DFT results

monoclinic Sn2CdPbSe4 [C2/m, no. 12], ε_biax = +1.5% in the (010) plane by r²SCAN (remark: without LO-TO splitting) -> highest phonon wavenumber at q = 0 (without LO–TO splitting) 151 cm-1
tetragonal Ga2AgZr [P4/mmm, no. 123], ε_biax = +3% in the (001) plane by PET-OMAD-S (machine-learned potential) (remark: without LO-TO splitting) -> highest phonon wavenumber at q = 0 (without LO–TO splitting) 212 cm-1
MgZr2Ti [P4/mmm] by PBEsol (remark: without LO-TO splitting) -> highest phonon wavenumber at q = 0 (without LO–TO splitting) 252 cm-1
cubic Al2La6O [Fm-3m, no. 225], +1.5% strain along the [110] axis, no transverse cell relaxation by r²SCAN (remark: without LO-TO splitting) -> highest phonon wavenumber at q = 0 (without LO–TO splitting) 274 cm-1
tetragonal AlBa3O4F [I4/mcm, no. 140] by PBEsol (remark: without LO-TO splitting) -> highest phonon wavenumber at q = 0 (without LO–TO splitting) 686 cm-1
RbAgNa2SeS [Imm2] by PBEsol (remark: without LO-TO splitting) -> highest phonon wavenumber at q = 0 (without LO–TO splitting) 264 cm-1
BaAu2SiTe3Se [P1], +0.8% uniaxial strain along [100] by HSE06 (remark: without LO-TO splitting) -> highest phonon wavenumber at q = 0 (without LO–TO splitting) 397 cm-1
cubic ordered Lu3Al0.5Ga0.5N [Fm-3m, no. 225] by PBEsol (remark: without LO-TO splitting) -> highest phonon wavenumber at q = 0 (without LO–TO splitting) 476 cm-1